The etch step (*CH2)(*O)2SiF + CH3F(g) → (*O)2SiF2 + *CH2(CH3) (CH3F breaking the Si-C back bond; CH2 in place of one of the site's O neighbours) on hydroxylated α-cristobalite SiO2(101) with 4.9 single silanols per nm² (A = 1.63 nm² per surface cell) was studied in ωB97M-V//r²SCAN+rVV10 (remark: not checked against measurements; the product probably lies well above its usual form), where its energy change from the separated reactants to the product equals -1.02 eV.

Within RPBE//rev-vdW-DF2, SiF2I2* → SiFI2* + F* on the Si-terminated (10-11) surface of hexagonal MoSi2 (remark: not checked against measurements; an adsorbate has partly split) is found to have a reaction energy for separately adsorbed reactants and products of -0.27 eV.

the elementary step MoOBr3* → MoOBr2* + Br* on C-covered Mo(110) with 8.9 preadsorbed C atoms per nm² (lateral cell area: 1.12 nm²) was studied in r²SCAN+rVV10//rev-vdW-DF2 (remark: this method puts whole depositions too far uphill; the surface itself rearranges; an adsorbed state may be short-lived; the layer rearranges into a higher form than its reference, and a lower one may exist; the layer rearranges into a lower form than its reference; the layer has a lower arrangement that the search missed; may include a further rebuilding of the surface), where its reaction energy for separately adsorbed reactants and products equals -1.14 eV.

Within r²SCAN+rVV10//rev-vdW-DF2, the reaction SiH4* → SiH3* + H* on Rh(111) precovered with 7.0 Cl per nm² (1.01 nm² cell) (remark: not checked against measurements; an adsorbed state may be short-lived; it may split as it lands; the slab's lower magnetic state isn't used) is found to have a reaction energy for separately adsorbed reactants and products of -0.21 eV.